Calculated properties

InGaZnO₄ (amorphous, low density, 5.53 g/cm³), Zn atom (with a share of the trapped electrons; neighbours O at 1.94, 2.04 and 2.42 Å; nearest metal Ga at 2.49 Å; 1.68 Å from the defect) at an O vacancy (charge 0; the missing O was bonded to 1 Ga and 2 Zn; nearest metals Zn at 1.7 Å, Ga at 1.9 Å, Zn at 2.5 Å, Zn at 3.3 Å and Ga at 3.8 Å) / LAK on r2SCAN geometries (remark: such values missed their lab check; a learned potential made the glass; it may ionize in a larger cell) / electric quadrupole interaction constant C_Q(⁶⁷Zn): 42.9 MHz / η_Q: 0.32